Calculated properties

Within EAM (force field), Au2Cu9Pt in #164 is found to have a single-crystal elastic constant C44 of 27.16 GPa.

Within MACE-MPA-0 (machine-learned potential), N3Ti2Zr in #10 is found to have a mean atomic volume of 11 Å³ per atom.

Within DFT-PBE, the (010) surface of Pd5PtGe3 in Amm2 (5.8 Å film) is found to have a WF of 4.5 eV.

Within DFT-PBEsol, CuInF4 in C2/m is found to have a lattice parameter a of 6.907 Å, a unit-cell edge length b of 7.325 Å, a length of lattice vector c of 3.348 Å, a ρ_calc of 5.014 g cm⁻³, an avg. NN distance r_NN of 2.027 Å and a mean Cu–neighbor distance (2 nearest neighbors) of 1.933 Å.